Calculated properties

At the r2SCAN+SOC level, hexagonal TaWS2Se2 [P-6m2] shows a density of states within about 0.4 eV of the Fermi energy of 0.349 states/eV per atom.
According to vdW-DF-cx, Pb substituting for Si in β-tin Si [I41/amd] (1 in 32) has a density of states within about 0.4 eV of the Fermi energy of 0.353 states/eV per atom.